DFT results

With PBE0@PBE, we obtain for Au2WS4 (space group P-42m) (+1.5% uniaxial deformation along [110]) a theoretical band gap of 2.0 eV.

Calculations on Hg4SnSe4Te (space group R3m) with DFT (PBE) yield a density of 8.709 g/cm³, a mean distance to the nearest neighbour of 2.889 Å, a lattice constant a of 4.194 Å and a mean distance from the Hg site to its 6 nearest neighbours of 2.963 Å.

With PET-OMat-S (machine-learned potential), we obtain for Ta3Mo3C4 (space group P3m1) (+1.6% biaxial strain in the (0001) plane) a volume of 13 Å³/atom.

Calculations on Mg2SnSiO6 (space group R3) (+3% biaxial strain in the (0001) plane, other dimensions held) with DFT (PBE) (remark: doubtful) yield a hole mass (harmonic mean over directions) of 2.560 m_e.

With DFT (PBE), we obtain for Na7Mn2Sb5 (space group P21/m) a lattice constant a of 7.232 Å, a lattice constant b of 14.05 Å, a lattice constant c of 8.234 Å and a β of the conventional cell of 115.6 °.

With vdW-DF-cx, we obtain for YNi2B2C (space group I4/mmm) a density of states within about 0.2 eV of the Fermi level of 0.481 states/eV per atom.

Calculations on Ag5CuSn2 (space group Pm) (-1.5% uniaxial strain along [001]) with DFT-LDA yield a theoretical band gap of 0.0 eV.

With MACE-MPA-0 (machine-learned potential), we obtain for ordered InP0.25As0.75 (space group R3m) an elastic constant C44 of 19.23 GPa, a Poisson's ratio (Hill average) of 0.326, a Vickers hardness (empirical estimate) of 3.364 GPa, a longitudinal speed of sound in a polycrystal of 4.097 km/s, a transverse speed of sound in a polycrystal of 2.083 km/s and an elastic Debye temperature of 226.4 K.